| formula | symmetry | system | functional | result |
|---|---|---|---|---|
| BaCa₃Au intermetallic | Pm-3m | - | r2SCAN | total spin mag. moment incl. SO coupling 0.02 μB per formula unit |
| NiIr3Ge4 | Pm | 193Ir Mössbauer spectrum | r2SCAN | average isomer shift relative to Ir metal -0.56 mm/s |
| Rb2K2HgBi2 | R-3m | - | r²SCAN shifted to the HSE06 gap+SOC | refractive index in the long-wavelength limit 2.63; high-frequency dielectric constant 6.92; index of refraction at 589 nm 3.22; birefringence Δn at long wavelengths 0.863; optical birefringence at 589 nm 1.823; E_onset (direct absorption, α = 1/μm) 1.13 eV |
| K₂Cu₂IrO₆ (potassium copper iridium oxide) | R-3m | - | r²SCAN+U | electronic density of states at the Fermi level N(E_F) 0.36 per eV per atom |
| K₃RhO₃ (potassium rhodium oxide) | P-1 | - | r2SCAN | average K Bader charge 0.82 e; average Rh Bader charge 0.84 e; average O Bader charge -1.10 e |
| Y₂MgPt₃Ge₄ (yttrium magnesium platinum germanide) | P-4m2 | - | r2SCAN | Y 4d contribution to N(E_F) in states per eV per Y atom 0.38; Pt 5d contribution to N(E_F) in states per eV per Pt atom 0.21; Ge 4s contribution to N(E_F) in states per eV per Ge atom 0.039; Ge 4p contribution to N(E_F) in states per eV per Ge atom 0.29 |
| Cs₂RbAlCl₆ (cesium rubidium aluminum chloride) | Fm-3m | - | HSE06 | calculated electronic band gap 6.22 eV |
| C₁₂H₁₈F₁₂FeN₆Sb₂ | R-3 | - | r²SCAN+rVV10 | cell volume per atom 11.4 Å3/atom |
| Cs₂LaGaCl₆ (cesium lanthanum gallium chloride) | Fm-3m | - | r²SCAN+rVV10 | average Cs Bader charge 0.90 e; average La Bader charge 2.07 e; average Ga Bader charge 0.76 e; average Cl Bader charge -0.77 e |
| WOI₃ | P4₂/mnm | - | r²SCAN+U+rVV10 | formation energy -0.70 eV per atom |
| Fr₂AgBiI₆ (francium silver bismuth iodide) | Fm-3m | - | r²SCAN+rVV10 | energy spacing of the two uppermost valence bands 0.38 eV |
| Mn₅(HAsO₄)₂(AsO₄)₂·4H₂O | C2/c | - | r²SCAN+U | separation of the two highest valence bands in the VBM spin channel 0.00 eV; magnitude of the VBM offset between spin channels 0.35 eV |
| BaAg₂Au₃ intermetallic | Cmcm | - | r2SCAN | formation energy -0.41 eV per atom |
| Tl6SeS2 | P31m | - | r²SCAN+rVV10 shifted to the HSE06 gap | calculated energy difference ΔE (absorption onset minus band gap) 0.15 eV; E_onset (direct absorption, α = 10/μm) 1.70 eV; α_direct at λ = 589 nm 25 per μm; ideal solar cell efficiency η (thickness L = 0.5 μm, direct absorption) 27.1 % |
| KTl2TaS4 | Pmn21 | - | r²SCAN+rVV10 | average K Bader charge 0.84 e; average Tl Bader charge 0.61 e; average Ta Bader charge 2.07 e; average S Bader charge -1.03 e |
| C₆H₆BBrO₂ | P-1 | - | r²SCAN+rVV10 | energy above hull (E_hull) 182 meV/atom; cohesive energy 5.06 eV per atom; crystal density 1.91 g/cc |